DFT results

At the r2SCAN+rVV10 level, a C atom (in C2H7OSi; bonded to 3 H and Si; one of 2 alike) of the adsorbed product of the step O-SiMe2(NMe2)* + H2O → O-SiMe2(OH)* + HNMe2 (earlier: SiMe2(NMe2)2 binds at O-H and loses NMe2 as HNMe2) on hydroxylated α-Al2O3(0001) surface with 15.3 bridging OH groups per nm² (coverage 0.73 per nm²) (remark: the product may have lower forms) shows a length of the C–H bond of 1.09 Å, a length of the C–Si bond of 1.86 Å and a height along the surface normal, measured from the adsorbate-free slab's topmost heavy atom of 2.7 Å.
At the r2SCAN+rVV10 level, a C atom (bonded to 3 H and S) of intact adsorbed MeSO3H on bare Mo(110) (coverage 0.89 per nm²) (remark: at best metastable, as a reacted form is lower) shows a length of the C–H bond of 1.09 Å, a length of the C–S bond of 1.75 Å and a height along the surface normal, measured from the adsorbate-free slab's topmost heavy atom of 4.7 Å.
At the r2SCAN+rVV10 level, a C atom (bonded to H, 2 C and Pt) of intact adsorbed Pt(MeCp)Me3 on pristine Ir(111) (coverage 0.98 per nm²) shows a length of the C–H bond of 1.08 Å, a min. C-C bond distance of 1.40 Å, a C-C bond length (max) of 1.48 Å, a length of the C–Pt bond of 2.38 Å and a height along the surface normal, measured from the adsorbate-free slab's topmost heavy atom of 2.9 Å.
According to r2SCAN+rVV10, a C atom (bonded to H, 2 C and Ru; one of 8 alike) of intact adsorbed RuCp2 on β-Si3N4 (0001) surface without adsorbates (coverage 0.67 per nm²) (remark: the surface is metastable, as it has a lower form; partly dissociated, with a bond stretched by over 18%) has a length of the C–H bond of 1.08 Å, a length of the C–C bond of 1.43 Å, a length of the C–Ru bond of 2.16 Å and a height along the surface normal, measured from the adsorbate-free slab's topmost heavy atom of 2.9 Å.
According to r2SCAN+rVV10, a surface C atom (bonded to 3 H, and to C of the adsorbate; 0.8 Å below the adsorbate-free surface's top heavy atom) beside reacted C2H4 (turned into C3H7 (with CH3 from the slab, on Si)) on amorphous SiO2 with 4.1 Si-CH3 per nm² (coverage 0.69 per nm²) (remark: one small patch, and a learned potential made the glass; other products may be lower) has a length of the C–H bond of 1.09 Å and a C–C(adsorbate) bond length of 1.52 Å.
At the r2SCAN+rVV10 level, a C atom (in C4H10Al; bonded to 3 H and C; one of 2 alike) of reacted AlEt3 (split into C4H10Al (on Si) and C2H5 (on Si)) on adsorbate-free Si(100) with buckled Si-Si dimers in a p(2×2) arrangement (coverage 0.85 per nm²) (remark: other products may be lower) shows a length of the C–H bond of 1.09 Å, a length of the C–C bond of 1.53 Å and a height along the surface normal, measured from the adsorbate-free slab's topmost heavy atom of 4.1 Å.
According to r2SCAN+rVV10, a C atom (bonded to H and 2 C, and to 2 Ru of the surface; one of 2 alike) of intact adsorbed MgCp2 on clean RuAl(110) (coverage 1.00 per nm²) (remark: partly dissociated, with a bond stretched by over 18%; at best metastable, as a reacted form is lower) has a length of the C–H bond of 1.17 Å, a length of the C–C bond of 1.46 Å, a d_min(C_ads–Ru_surf) of 2.30 Å, a distance from C to the farthest surface Ru atom bonded to it of 2.44 Å and a height along the surface normal, measured from the adsorbate-free slab's topmost heavy atom of 2.1 Å.
At the r2SCAN+rVV10 level, a C atom (in C5H7O2; bonded to H and 2 C) of reacted acetylacetone (enol) (split into C5H7O2 (on Al and N) and H (on N)) on clean AlN(10-10) (coverage 1.08 per nm²) (remark: other products may be lower) shows a length of the C–H bond of 1.08 Å, a min. C-C bond distance of 1.34 Å, a C-C bond length (max) of 1.52 Å and a height along the surface normal, measured from the adsorbate-free slab's topmost heavy atom of 2.3 Å.
According to r2SCAN+rVV10, a C atom (bonded to 3 H and C; one of 2 alike) of intact adsorbed Ru(EtCp)2 on bare monoclinic-phase HfO2 (-111) substrate (coverage 0.76 per nm²) has a length of the C–H bond of 1.09 Å, a length of the C–C bond of 1.52 Å and a height along the surface normal, measured from the adsorbate-free slab's topmost heavy atom of 3.4 Å.
According to r2SCAN+rVV10, a C atom (bonded to H and 2 C; one of 5 alike) of intact adsorbed PhSH on Ru(0001) with one hcp-bound O atom per four top-layer Ru atoms (2×2 periodicity) (coverage 0.99 per nm²) (remark: at best metastable, as a reacted form is lower) has a length of the C–H bond of 1.08 Å, a length of the C–C bond of 1.39 Å and a height along the surface normal, measured from the adsorbate-free slab's topmost heavy atom of 3.0 Å.
At the r2SCAN+rVV10 level, a C atom (in C6H15O3Si; bonded to 3 H and C; one of 3 alike) of reacted Si(OEt)4 (split into C6H15O3Si (on O and Zn) and C2H5O (on Zn)) on bare amorphous InGaZnO4 (coverage 0.86 per nm²) (remark: one small patch, and a learned potential made the glass; other products may be lower) shows a length of the C–H bond of 1.09 Å, a length of the C–C bond of 1.51 Å and a height along the surface normal, measured from the adsorbate-free slab's topmost heavy atom of 0.8 Å.